Simulation summary

When SrAu2ZnSn (space group I-4m2) is calculated with HSE06, the volume per atom is 23.6 Å^3/atom. We ran r2SCAN on AuInO4Ra2 (space group #123) (-0.75% biaxial strain parallel to (110)) and found that its volume per atom is 18.9 Å^3/atom.